Computed values

With r²SCAN+rVV10, we obtain for the (101̄0) face of 2H-indium monoarsenide a valence band maximum below the vacuum level of 5.1 eV. Experimentally, InAs (F-43m) has an ionisation energy of 5.42 eV.
Calculations on the (010) surface of MgCdZn3O5 (P21/c) with r²SCAN yield a valence band maximum below the vacuum level of 5.8 eV.
Calculations on the (1 1 0) face of orthorhombic diboron trioxide (Pbcn, No. 60) with r²SCAN yield a valence band maximum below the vacuum level of 8.2 eV.
Calculations on the (0 0 1) face of tetragonal SrCaTiO₄ (P4/nmm, No. 129) with r²SCAN yield a valence band maximum below the vacuum level of 4.1 eV.